HSE06 + spin-orbit coupling gives p-type transport in SrCuTeF (space group P4/nmm) a Seebeck coefficient at 600 K (doping 1e+18 per cm³) of 570 μV/K, a Seebeck coefficient at 600 K (doping 1e+19 per cm³) of 373 μV/K, a Seebeck coefficient at 600 K (doping 1e+20 per cm³) of 187 μV/K and a Seebeck coefficient at 600 K (doping 1e+21 per cm³) of 78 μV/K.
r2SCAN + spin-orbit coupling predicts that p-type transport in tribarium tungstate (space group R-3) (remark: The holes are so heavy that they may hop rather than move in bands, which the calculation assumes) has a Seebeck coefficient at 600 K (doping 1e+18 per cm³) of 847 μV/K, a Seebeck coefficient at 600 K (doping 1e+19 per cm³) of 648 μV/K, a Seebeck coefficient at 600 K (doping 1e+20 per cm³) of 450 μV/K and a Seebeck coefficient at 600 K (doping 1e+21 per cm³) of 254 μV/K.
r2SCAN + spin-orbit coupling gives n-type conduction in La2HfN2S2 (space group I4/mmm) (remark: The undoped crystal's own electrons and holes change the coefficient by 10 μV/K or more up to 10¹⁸ per cm³ at 900 K, and the second set's often at heavier doping and lower temperature too. Those values hang on the gap, and on giving electrons and holes the same relaxation time. r2SCAN usually makes a gap too narrow. HSE06 gives these bands a gap of 1.62 eV) a Seebeck coefficient at 600 K (doping 1e+18 per cm³) of -566 μV/K, a Seebeck coefficient at 600 K (doping 1e+19 per cm³) of -370 μV/K, a Seebeck coefficient at 600 K (doping 1e+20 per cm³) of -188 μV/K and a Seebeck coefficient at 600 K (doping 1e+21 per cm³) of -80 μV/K.
r2SCAN + spin-orbit coupling gives n-type conduction in La3CuSiS7 (space group P63) a Seebeck coefficient at 600 K (doping 1e+18 per cm³) of -617 μV/K, a Seebeck coefficient at 600 K (doping 1e+19 per cm³) of -418 μV/K, a Seebeck coefficient at 600 K (doping 1e+20 per cm³) of -222 μV/K and a Seebeck coefficient at 600 K (doping 1e+21 per cm³) of -37 μV/K.
r2SCAN + spin-orbit coupling predicts that n-type conduction in Cd7ZnTe8 (space group F-43m) has a Seebeck coefficient at 600 K (doping 1e+18 per cm³) of -288 μV/K and a Seebeck coefficient at 600 K (doping 1e+19 per cm³) of -122 μV/K.
r2SCAN + spin-orbit coupling gives p-type transport in La3MoN5 (space group I4/mcm) (remark: The undoped crystal's own electrons and holes change the coefficient by 10 μV/K or more up to 10¹⁹ per cm³ at 900 K, and the second set's often at heavier doping and lower temperature too. Those values hang on the gap, and on giving electrons and holes the same relaxation time. r2SCAN usually makes a gap too narrow. HSE06 gives these bands a gap of 1.48 eV) a Seebeck coefficient at 600 K (doping 1e+18 per cm³) of 739 μV/K, a Seebeck coefficient at 600 K (doping 1e+19 per cm³) of 542 μV/K, a Seebeck coefficient at 600 K (doping 1e+20 per cm³) of 345 μV/K and a Seebeck coefficient at 600 K (doping 1e+21 per cm³) of 156 μV/K.
r2SCAN + spin-orbit coupling gives p-type transport in TiPtSi (space group F-43m) (remark: The undoped crystal's own electrons and holes change the coefficient by 10 μV/K or more up to 10¹⁹ per cm³ at 900 K, and the second set's often at heavier doping and lower temperature too. Those values hang on the gap, and on giving electrons and holes the same relaxation time. HSE06 gives these bands a gap of 1.55 eV) a Seebeck coefficient at 600 K (doping 1e+18 per cm³) of 706 μV/K, a Seebeck coefficient at 600 K (doping 1e+19 per cm³) of 510 μV/K, a Seebeck coefficient at 600 K (doping 1e+20 per cm³) of 314 μV/K and a Seebeck coefficient at 600 K (doping 1e+21 per cm³) of 141 μV/K.
HSE06 + spin-orbit coupling gives n-type conduction in Cs2Pt3S4 (space group Fmmm) a Seebeck coefficient at 600 K (doping 1e+18 per cm³) of -742 μV/K, a Seebeck coefficient at 600 K (doping 1e+19 per cm³) of -543 μV/K, a Seebeck coefficient at 600 K (doping 1e+20 per cm³) of -345 μV/K and a Seebeck coefficient at 600 K (doping 1e+21 per cm³) of -149 μV/K.
r2SCAN + spin-orbit coupling predicts that p-type transport in PtIn6Ge2O9 (space group Fm-3m) has a Seebeck coefficient at 600 K (doping 1e+18 per cm³) of 781 μV/K, a Seebeck coefficient at 600 K (doping 1e+19 per cm³) of 582 μV/K, a Seebeck coefficient at 600 K (doping 1e+20 per cm³) of 384 μV/K and a Seebeck coefficient at 600 K (doping 1e+21 per cm³) of 186 μV/K.
r2SCAN + spin-orbit coupling gives holes in Ca3Si9B36C (space group R3m) a Seebeck coefficient at 600 K (doping 1e+18 per cm³) of 649 μV/K, a Seebeck coefficient at 600 K (doping 1e+19 per cm³) of 451 μV/K, a Seebeck coefficient at 600 K (doping 1e+20 per cm³) of 256 μV/K and a Seebeck coefficient at 600 K (doping 1e+21 per cm³) of 77 μV/K.
HSE06 + spin-orbit coupling gives n-type conduction in BaBi2Se4 (space group Cmcm) a Seebeck coefficient at 600 K (doping 1e+18 per cm³) of -290 μV/K, a Seebeck coefficient at 600 K (doping 1e+19 per cm³) of -179 μV/K and a Seebeck coefficient at 600 K (doping 1e+20 per cm³) of -71 μV/K.
HSE06 + spin-orbit coupling predicts that p-type transport in Cu2InAlSe2S2 (space group P1) has a Seebeck coefficient at 600 K (doping 1e+18 per cm³) of 674 μV/K, a Seebeck coefficient at 600 K (doping 1e+19 per cm³) of 477 μV/K, a Seebeck coefficient at 600 K (doping 1e+20 per cm³) of 289 μV/K and a Seebeck coefficient at 600 K (doping 1e+21 per cm³) of 135 μV/K.
r2SCAN + spin-orbit coupling gives electrons in CuBS2 (space group P21) (remark: The undoped crystal's own electrons and holes change the coefficient by 10 μV/K or more up to 10¹⁸ per cm³ at 900 K, and the second set's often at heavier doping and lower temperature too. Those values hang on the gap, and on giving electrons and holes the same relaxation time. r2SCAN usually makes a gap too narrow. HSE06 gives these bands a gap of 1.96 eV) a Seebeck coefficient at 600 K (doping 1e+18 per cm³) of -684 μV/K, a Seebeck coefficient at 600 K (doping 1e+19 per cm³) of -486 μV/K, a Seebeck coefficient at 600 K (doping 1e+20 per cm³) of -290 μV/K and a Seebeck coefficient at 600 K (doping 1e+21 per cm³) of -111 μV/K.
r2SCAN + spin-orbit coupling predicts that p-type transport in Sc2Pt3Si2 (space group Pbam) (remark: The undoped crystal's own electrons and holes change the coefficient by 10 μV/K or more up to 10²¹ per cm³ at 300 K, up to 10²¹ at 600 K and up to 10²¹ at 900 K, and the second set's often at heavier doping and lower temperature too. Those values hang on the overlap, and on giving electrons and holes the same relaxation time. HSE06 gives these bands no gap) has a Seebeck coefficient at 600 K (doping 1e+18 per cm³) of 12 μV/K, a Seebeck coefficient at 600 K (doping 1e+19 per cm³) of 12 μV/K, a Seebeck coefficient at 600 K (doping 1e+20 per cm³) of 12 μV/K and a Seebeck coefficient at 600 K (doping 1e+21 per cm³) of 10 μV/K.
HSE06 + spin-orbit coupling gives n-type conduction in Hg3S2F2 (space group I213) a Seebeck coefficient at 600 K (doping 1e+18 per cm³) of -447 μV/K, a Seebeck coefficient at 600 K (doping 1e+19 per cm³) of -253 μV/K and a Seebeck coefficient at 600 K (doping 1e+20 per cm³) of -93 μV/K.
r2SCAN + spin-orbit coupling predicts that electrons in AgZnVO4 (space group I-4) has a Seebeck coefficient at 600 K (doping 1e+18 per cm³) of -652 μV/K, a Seebeck coefficient at 600 K (doping 1e+19 per cm³) of -454 μV/K, a Seebeck coefficient at 600 K (doping 1e+20 per cm³) of -262 μV/K and a Seebeck coefficient at 600 K (doping 1e+21 per cm³) of -109 μV/K.
HSE06 + spin-orbit coupling gives holes in ZnInGaTe4 (space group I-4) a Seebeck coefficient at 600 K (doping 1e+18 per cm³) of 554 μV/K, a Seebeck coefficient at 600 K (doping 1e+19 per cm³) of 361 μV/K, a Seebeck coefficient at 600 K (doping 1e+20 per cm³) of 192 μV/K and a Seebeck coefficient at 600 K (doping 1e+21 per cm³) of 69 μV/K.
HSE06 + spin-orbit coupling predicts that n-type conduction in LaOS (space group Cmce) has a Seebeck coefficient at 600 K (doping 1e+18 per cm³) of -755 μV/K, a Seebeck coefficient at 600 K (doping 1e+19 per cm³) of -557 μV/K, a Seebeck coefficient at 600 K (doping 1e+20 per cm³) of -359 μV/K and a Seebeck coefficient at 600 K (doping 1e+21 per cm³) of -164 μV/K.
HSE06 + spin-orbit coupling gives holes in Ba2CaIn2As4 (space group C2/m) a Seebeck coefficient at 600 K (doping 1e+18 per cm³) of 643 μV/K, a Seebeck coefficient at 600 K (doping 1e+19 per cm³) of 452 μV/K, a Seebeck coefficient at 600 K (doping 1e+20 per cm³) of 256 μV/K and a Seebeck coefficient at 600 K (doping 1e+21 per cm³) of 81 μV/K.
r2SCAN + spin-orbit coupling gives p-type transport in tungsten monohydride (space group P63/mmc) (remark: The undoped crystal's own electrons and holes change the coefficient by 10 μV/K or more up to 10²¹ per cm³ at 300 K, up to 10²¹ at 600 K and up to 10²¹ at 900 K, and the second set's often at heavier doping and lower temperature too. Those values hang on the overlap, and on giving electrons and holes the same relaxation time. r2SCAN can close a real gap) a Seebeck coefficient at 600 K (doping 1e+18 per cm³) of 2 μV/K, a Seebeck coefficient at 600 K (doping 1e+19 per cm³) of 2 μV/K, a Seebeck coefficient at 600 K (doping 1e+20 per cm³) of 2 μV/K and a Seebeck coefficient at 600 K (doping 1e+21 per cm³) of 5 μV/K.
HSE06 + spin-orbit coupling gives n-type conduction in Cu2HgIn2S5 (space group Cm) a Seebeck coefficient at 600 K (doping 1e+18 per cm³) of -324 μV/K, a Seebeck coefficient at 600 K (doping 1e+19 per cm³) of -149 μV/K and a Seebeck coefficient at 600 K (doping 1e+20 per cm³) of -49 μV/K.
r2SCAN + spin-orbit coupling predicts that p-type transport in antifluorite lithium telluride has a Seebeck coefficient at 600 K (doping 1e+18 per cm³) of 618 μV/K, a Seebeck coefficient at 600 K (doping 1e+19 per cm³) of 421 μV/K, a Seebeck coefficient at 600 K (doping 1e+20 per cm³) of 231 μV/K and a Seebeck coefficient at 600 K (doping 1e+21 per cm³) of 88 μV/K.
HSE06 + spin-orbit coupling predicts that n-type conduction in BaSr3Bi4O12 (space group P1) has a Seebeck coefficient at 600 K (doping 1e+18 per cm³) of -471 μV/K, a Seebeck coefficient at 600 K (doping 1e+19 per cm³) of -279 μV/K, a Seebeck coefficient at 600 K (doping 1e+20 per cm³) of -136 μV/K and a Seebeck coefficient at 600 K (doping 1e+21 per cm³) of -59 μV/K.
HSE06 + spin-orbit coupling predicts that p-type transport in SrCaO2 (space group R-3m) has a Seebeck coefficient at 600 K (doping 1e+18 per cm³) of 779 μV/K, a Seebeck coefficient at 600 K (doping 1e+19 per cm³) of 581 μV/K, a Seebeck coefficient at 600 K (doping 1e+20 per cm³) of 385 μV/K and a Seebeck coefficient at 600 K (doping 1e+21 per cm³) of 208 μV/K.